cadmium(II) selenide (CdSe) (space group Pmmn, no. 59), (100) surface plane, 8.6 Å film; HSE06 hybrid DFT; theoretical smallest direct gap: 2.236 eV; vs experiment: bulk CdSe (wurtzite, P63mc): band gap 1.73 eV (at Γ)
Sb3Sc4Se (space group Pmm2, no. 25), sulfur substitutional on selenium, 1 in 4; DFT (PBEsol); density of states within about 0.4 eV of the Fermi level: 0.404 states/eV per atom
PbClI (space group P3m1), sheet, 3 layers; vdW-DF-cx (remark: doubtful); ionization energy: 5.9 eV
Pd2Se3, neutral Se-on-Pd antisite in a sheet, 20-atom cell; HSE06 hybrid DFT; ionization energy: 5.3 eV
As3In7P2Sb2 (space group Cm, no. 8), iron substitutional on indium (site 1 of 7), 1 in 21; r2SCAN meta-GGA; lattice constant a: 7.521 Å; lattice constant b: 4.337 Å; lattice constant c: 25.15 Å; mean distance from the doped site to its 4 nearest neighbours: 2.539 Å; change in volume per atom: -1.320 %
CrMo2N2Ta (space group P4mm, no. 99), carbon substitutional on nitrogen (next to 4 Cr, 1 Mo and 1 Ta), 1 in 8; PBEsol+DMFT; largest lasting moment of a d shell in the paramagnet: 2.339 μB; largest instantaneous moment of a d shell: 2.841 μB
V4Rh (space group C2/m), (001) surface, 15.7 Å film; rev-vdW-DF2; theoretical band gap: 0.0 eV
Al6FeSi2 (space group P-62m, no. 189), (10-10) surface plane, 5.8 Å film; MACE-MPA-0 (machine-learned potential); surface energy: 0.9 J/m2
BaCaZn, (100) slab, about 14 Å thick (on the ordered crystal's own axes), with Mg for the outermost Ca; DFT (PBEsol); mean distance to the nearest neighbour: 3.126 Å; height between the outermost atoms: 11.64 Å; distance from a replaced site to the nearest atom of the rest of the film: 2.801 Å
C3GeSi4 (space group Pmn21, no. 31); DFT (PBEsol); volume: 12 Å³/atom
Pd2CoNiSb8 (space group P-1); DFT-LDA (remark: doubtful: it includes the strain energy of another functional's geometry); energy of mixing from PdNiSb4 and PdCoSb4 in the P21/c structure: -0.950 meV/atom
La2YLuO6 (space group P21/c), Eu substituting for La, 1 in 8; DFT (PBEsol); substitution energy: 1.7 eV
TiNb2Si2 (space group P4/mbm), Ge substituting for Si, 1 in 12; optB88-vdW (remark: doubtful: it includes the strain energy of another functional's geometry); substitution energy: 0.5 eV
Mo2S3Te (space group P2/m, no. 10), freestanding sheet, 1 layer; r²SCAN+D3(BJ) (remark: doubtful); electron affinity: 4.7 eV
gallium orthotantalate (GaTaO4) (space group Pbcn, no. 60); r²SCAN+D3(BJ); hole mass (harmonic mean over directions): 1.659 m_e
titanium orthosilicate (TiSiO4) (space group P-421m, no. 113), neutral oxygen self-interstitial, 48-atom cell; HSE06 hybrid DFT; theoretical widest gap near the Fermi level: 3.598 eV; theoretical gap between filled and empty levels: 3.598 eV
Cr3B2 (space group P4/mbm), (101) surface, 8.9 Å film; DFT (PBEsol) (remark: doubtful: the cells may be in different spin or electronic states, so their differences needn't come from the stated change); density of states within about 0.2 eV of the Fermi level: 0.875 states/eV per atom
Pt2Al3 (space group P-3m1), Co substituting for Al (6-fold site), 1 in 18; r2SCAN meta-GGA; density of states within about 0.4 eV of the Fermi level: 0.212 states/eV per atom; spin polarisation near the Fermi level: -4.25 %; net spin moment of the cell: 2.366 μB; largest spin moment on one atom: 2.156 μB
Ti5IrGa2 (space group I4/mmm), neutral Ga vacancy, 32-atom cell; r²SCAN+SOC; density of states within about 0.4 eV of the Fermi level: 0.825 states/eV per atom
CGa4N3Zr8 (space group P-3m1, no. 164); r2SCAN meta-GGA; density of states within about 0.4 eV of the Fermi level: 0.332 states/eV per atom
Pt2SSe3, freestanding sheet; r2SCAN meta-GGA (remark: doubtful); ionization energy: 6.2 eV
ZrSnPtS6 (space group Cm), sheet, 2 layers; rVV10; cleavage energy: 0.4 J/m2
AlCTa2 (space group R3m, no. 160); SevenNet-l3i5 (machine-learned potential); volume: 15 Å³/atom
Ta8Ni (space group I4/mmm); PET-OMat-S (machine-learned potential); volume: 17 Å³/atom